First-principles data

Within r2SCAN+rVV10, CeAm3As4 (Cmmm) is found to have a local magnetic moment on Ce of 0.08 μB.

RbOH·3H2O (P21/c) was studied in r2SCAN+rVV10, where its E_hull equals 5 meV atom⁻¹, its atomization energy per atom equals 3.59 eV atom⁻¹ and its mass per unit volume equals 2.27 g/cm3.

Within r2SCAN meta-GGA, Ag2Au2Ga3 (C2/m) is found to have a C44 of 30.0 GPa, a C55 of 20.4 GPa, a C66 of 17.0 GPa, a C15 of 5.3 GPa, a C25 of 5.9 GPa and a C35 of 17.5 GPa.

Ba2Hg(BO3)2 (C2/m) was studied in r2SCAN meta-GGA, where its closest B–O contact distance equals 1.36 Å, its closest Hg–O contact distance equals 2.29 Å and its closest Ba–O contact distance equals 2.77 Å.

Within r2SCAN meta-GGA, SrSn5 (Immm) is found to have a mean atoms-in-molecules (AIM) basin volume for Sr of 21.0 Å^3 and a mean atoms-in-molecules (AIM) basin volume for Sn of 31.3 Å^3.

In5Ga2Sn5 (C2/m) was studied in r2SCAN meta-GGA, where its In 5s electron count per atom (filled states) equals 1.3, its normalized first moment of the occupied In 5s projected density of states about EF equals -4.54 eV, its In 5p electron count per atom (filled states) equals 1.7, its normalized first moment of the occupied In 5p projected density of states about EF equals -4.02 eV, its Ga 4s electron count per atom (filled states) equals 1.4 and its normalized first moment of the occupied Ga 4s projected density of states about EF equals -5.35 eV.

Within r2SCAN meta-GGA, Y6Ir2Ge (Immm) is found to have a formation energy of -0.70 eV atom⁻¹.

Within r2SCAN meta-GGA, CdIrF6 (R-3) is found to have a C11 of 39.0 GPa, a C12 of 15.5 GPa, a C13 of 27.8 GPa, a C33 of 60.4 GPa, a C44 of 26.7 GPa and a C14 of -11.1 GPa.

Y4AlSe3 (Cmmm) was studied in r2SCAN+rVV10, where its width of the hyperbolic region equals 0.00 eV and its ⟨ε2^inter⟩ (800–2500 nm) equals 18.

Within r2SCAN meta-GGA, ZrIrGa (P-62m) is found to have a Zr 4d electron count per atom (filled states) of 2.9, a normalized first moment of the occupied Zr 4d projected density of states about EF of -2.78 eV, an Ir 5d electron count per atom (filled states) of 8.0, a normalized first moment of the occupied Ir 5d projected density of states about EF of -3.11 eV, a Ga 4s electron count per atom (filled states) of 1.1 and a normalized first moment of the occupied Ga 4s projected density of states about EF of -7.12 eV.

Within r2SCAN meta-GGA, Li3CeBi2Se6 (C2/m) is found to have an average partial charge on lithium by Bader partitioning of 0.91 e, an average partial charge on cerium by Bader partitioning of 1.80 e, an average partial charge on bismuth by Bader partitioning of 1.17 e and an average partial charge on selenium by Bader partitioning of -1.15 e.

Within r2SCAN meta-GGA, CaAu10Al2 (Fmmm) is found to have a CIELAB lightness of 88, a redness (a*) of -3, a b* coordinate in CIELAB colour space of 7 and a chroma C* of 8.